Simulation summary

CaMgO2 in Pnma
functional: r²SCAN
effective electron mass in the b direction: 0.38 m0
me* along a: 0.48 m0
c-axis electron effective mass: 0.54 m0

Ba3SmRhO6 in R-3c
functional: r²SCAN
effective mass of conduction electrons within the a–b plane: 3.6 m0
c-axis electron effective mass: 1.4 m0

Li2Fe2Cl7 in C2/m
functional: r²SCAN+U+rVV10
electron m* at 5° relative to the c axis: 1.1 m0
electron eff. mass (5° off the (100) normal): 21 m0

SrLaMnSnO6 in P1
functional: r²SCAN+U
electron effective mass at 15° from [110]: 1.1 m0
electron m* at 8° relative to the c axis: 1.6 m0
electron effective mass at 12° from [1−10]: 1.7 m0